DFT results

HSE06 on r2SCAN+rVV10 geometries run on wurtzite AlN alloyed with Zn and Si at 8.33% and 8.33% of the cation sites, respectively, (0001)-oriented film at +2% biaxial strain, single Al40Zn4Si4N48 special quasirandom structure (remark: this method missed its lab check) finished: calculated energy band gap (counting any defect levels) = 4.37 eV
r2SCAN+rVV10 run on vacancy-compensated Sr-doped ZrO2 (monoclinic, P21/c) with 3.12% Sr on cation sites and 1.56% vacancies on O sites, epitaxially strained to the (111) plane of the polar phase at +3% biaxial strain, in its own lowest-energy orientation, single Zr31SrO63 SQS (remark: not checked against measurements) finished: calculated energy band gap (counting any defect levels) = 4.05 eV
HSE06 on r2SCAN+rVV10 geometries run on polar o-ZrO2 with 6.25% of the cations replaced by Ce, -3% biaxially strained (001) film, disorder represented by a single Zr30Ce2O64 SQS, concerted polarization flip along the tetragonal pathway finished: calculated energy band gap (at the transition state) = 4.22 eV
HSE06 on r2SCAN+rVV10 geometries run on monoclinic (P21/c) Hf0.5Zr0.5O2 with Y on 6.25% of the cation sites, Sc on 6.25% of the cation sites and compensating vacancies on 3.12% of the O sites, stress-free, one quasi-random Hf14Zr14Y2Sc2O62 cell (remark: not checked against measurements) finished: calculated energy band gap (counting any defect levels) = 5.21 eV
DFT (PBEsol) run on orthorhombic HfO2 (space group Pbca, antipolar), epitaxial constraint: polar phase (001), biaxial strain -2%, orientation chosen by lowest energy for this phase (remark: not checked against measurements) finished: calculated energy band gap = 4.25 eV
HSE06 on r2SCAN+rVV10 geometries run on wurtzite GaN alloyed with Ca and Zr at 8.33% and 8.33% of the cation sites, respectively, fully relaxed, one Ga40Ca4Zr4N48 SQS, uniform switching through the layered hexagonal (P6_3/mmc) structure finished: calculated energy band gap (at the transition state) = 2.40 eV
HSE06 on r2SCAN+rVV10 geometries run on magnesium and zirconium co-doped zinc blende AlN, 16.7 at.% Mg and 16.7 at.% Zr on the cation sublattice, relaxed lattice parameters and positions (zero stress), one Al32Mg8Zr8N48 SQS, no configurational averaging (remark: this method missed its lab check) finished: calculated energy band gap (counting any defect levels) = 3.17 eV
r2SCAN+rVV10 run on Si-substituted HfO2 (monoclinic, P21/c) with a Si cation fraction of 6.25%, epitaxially strained to the (111) plane of the polar phase at -1% biaxial strain, in its own lowest-energy orientation, single Hf30Si2O64 SQS (remark: not checked against measurements; the monoclinic phase is strongly distorted) finished: calculated energy band gap (counting any defect levels) = 4.97 eV
DFT-LDA run on wurtzite AlN alloyed with Sr and Hf at 4.17% and 4.17% of the cation sites, respectively, relaxed lattice parameters and positions (zero stress), one Al44Sr2Hf2N48 SQS, no configurational averaging (remark: the same calculation in HSE06 missed its lab check) finished: calculated energy band gap (counting any defect levels) = 3.31 eV
DD-PBE0 on r2SCAN+rVV10 geometries run on periodic (001) heterostructure of rutile-structured TiO2 and HfO2, period: 2 + 2 cation planes, stress: zero, space group: I-4 (remark: not checked against measurements; functionals give different space groups) finished: calculated energy band gap = 3.92 eV
HSE06 on r2SCAN+rVV10 geometries run on aluminum and niobium co-doped HfO2, antipolar orthorhombic phase (Pbca), at 3.12% and 3.12% of cation sites, respectively, relaxed lattice parameters and positions (zero stress), one Hf30AlNbO64 SQS, no configurational averaging (remark: not checked against measurements) finished: calculated energy band gap (counting any defect levels) = 4.67 eV
DD-PBE0 on r2SCAN+rVV10 geometries run on Pb-doped, O-deficient anatase TiO2 (1 Pb_Ti + 1 V_O in 12 f.u.), lowest-energy configuration found, zero stress, space group P1 (remark: not checked against measurements; the anatase cell is partly reconstructed) finished: calculated energy band gap = 4.02 eV